| crystal | space group | system | method | result |
|---|---|---|---|---|
| purple plague (AuAl₂) | - | Ir at the Al position, sublattice concentration 1/16 | r2SCAN meta-GGA | cell parameter a 6.008 Å; ⟨dNN⟩ (dopant site, 4-fold coordination) 2.678 Å; volume change per atom -0.185 % |
| orthorhombic Ni₂AlGe₃ | C222₁, No. 20 | - | r2SCAN meta-GGA | cell parameter a 5.656 Å; length of lattice vector b 10.73 Å; c-axis length 5.661 Å; ρ 7.000 g cm⁻³; mean nearest-neighbor separation 2.449 Å; mean Ge–neighbor distance (4 nearest neighbors) 2.470 Å |